Calculated properties

Q: What does rev-vdW-DF2 give for Cu(111) with adsorbed CCHCHO?
A: The minimum adsorbate–surface C–Cu distance is 1.93 angstrom, the minimum adsorbate–surface O–Cu distance is 2.02 angstrom, the maximum C-C bond length within the adsorbate is 1.43 angstrom, the largest C-H bond length inside the adsorbate is 1.11 angstrom and the intramolecular C–O bond length of the adsorbed species is 1.26 angstrom.